First-principles data

MgCl2, sheet, biaxial strain ε∥ = +1% by PBEsol -> ionization energy 8.26 eV
SnMgSSe, sheet by PBEsol (remark: doubtful) -> ionization energy 5.71 eV
BiSbTe3, sheet by LDA -> ionization energy 5.35 eV
GaB3N2P2, sheet, -1% in-plane uniaxial strain perpendicular to the shortest lattice vector by vdW-DF3-opt2 (remark: doubtful) -> ionization energy 5.41 eV
InGa2TeSe2, sheet, +1% uniaxial strain in its plane, at right angles to a shortest lattice vector by r2SCAN (remark: doubtful) -> ionization energy 5.47 eV
ZrHf4Se10, sheet, biaxial strain ε∥ = +1.5% by LDA -> ionization energy 5.95 eV
InSe, sheet by PBE0@PBE -> ionization energy 6.74 eV
LaI3, sheet by r2SCAN -> ionization energy 6.18 eV
Ge3TeSeS4, sheet by r2SCAN (remark: doubtful) -> ionization energy 5.91 eV
InCl3, sheet, in the InBr3 lattice by HSE06 -> ionization energy 9.24 eV
GaIn3Te4, sheet by HSE06@PBE -> ionization energy 5.72 eV
TiSn3Se8, sheet, +1.5% uniaxial strain in its plane, at right angles to a shortest lattice vector by HSE06 -> ionization energy 6.25 eV
As2Se3, sheet, +1.2% biaxial strain in its plane by PBEsol -> ionization energy 5.23 eV
In2TeSe, sheet by HLE17 (remark: doubtful) -> ionization energy 7.21 eV
ScSb3Se4Te2, sheet, +1% in-plane uniaxial strain perpendicular to the shortest lattice vector by HSE06 (remark: doubtful) -> ionization energy 6.00 eV
Bi2Te3, sheet by r2SCAN -> ionization energy 5.48 eV